Computed values

Compound	Symmetry	Theory	Mean Zr-site bond distance (CN = 4) [Å]
ZrGeSi₄N₈	No. 6	GGA-PBEsol	2.002
ZrSiN₂O	No. 8	GGA-PBE	2.075
ZrSiO₄	No. 4	GGA-PBE	2.030
ZrSi₂Ge₃	No. 8	GGA-PBEsol	2.749